Calculated properties

## SrCu2Sb2 in P4/nmm
optB88-vdW results
density of states within about 0.2 eV of the Fermi energy: 0.325 states/eV per atom

## CoCu in P-6m2, (11-20) surface, 3.7 Å film
PW91 results
density of states within about 0.2 eV of the Fermi energy: 1.115 states/eV per atom
largest atomic spin magnetic moment: 1.988 Bohr magnetons

## RuCo5Ni in Cm
DFT (PBE) results
density of states within about 0.2 eV of the Fermi energy: 1.419 states/eV per atom
spin polarization P close to the Fermi level: -41.47 %
largest atomic spin magnetic moment: 1.800 Bohr magnetons

## Na2FeCdAs2 in P-4m2
DFT (PBEsol) results
density of states within about 0.2 eV of the Fermi energy: 0.744 states/eV per atom
spin polarization P close to the Fermi level: -66.41 %
largest atomic spin magnetic moment: 2.939 Bohr magnetons

## orthorhombic Ni2Si, (100) surface, 4.9 Å film
revPBE results
density of states within about 0.2 eV of the Fermi energy: 0.766 states/eV per atom

## cubic TiC
WC results
density of states within about 0.2 eV of the Fermi energy: 0.151 states/eV per atom
average vF: 5.607 10⁵ m/s

## CoPdSi2 in P2_1, (100) surface, 13.9 Å film
r2SCAN meta-GGA results
density of states within about 0.2 eV of the Fermi energy: 0.465 states/eV per atom

## ZrTiSi4 in Amm2
DFT (PBE) results
density of states within about 0.2 eV of the Fermi energy: 0.226 states/eV per atom

## Co3Al4 in C2/m, (001) surface, 13.5 Å film
DFT (PBEsol) results
density of states within about 0.2 eV of the Fermi energy: 0.985 states/eV per atom

## Zr4CN in Cmmm, (010) surface, 7.7 Å film
DFT (PBE) results
density of states within about 0.2 eV of the Fermi energy: 0.822 states/eV per atom

## Ag, (111)-oriented film, about 7 Å thick
WC results
remark: doubtful
density of states within about 0.2 eV of the Fermi energy: 0.310 states/eV per atom

## Li2AgCd, (100)-oriented film, about 11 Å thick ({110} on the underlying cubic axes), with Au for the outermost Ag
DFT (PBEsol) results
remark: doubtful
density of states within about 0.2 eV of the Fermi energy: 0.380 states/eV per atom